DFT results

Formula; Symmetry; Theory; Remark; Energy of formation [eV/atom]
Fe5Si; P-3m1; r2SCAN+rVV10; doubtful; -0.17
MoCu8; I4/mmm; HSE06; doubtful: it includes the strain energy of another functional's geometry; 0.21